MgCu4ZnAl2 in #123; r²SCAN; volume: 13.2 Å³/atom
NbCo3Ga2 in #123; r²SCAN; volume: 12.7 Å³/atom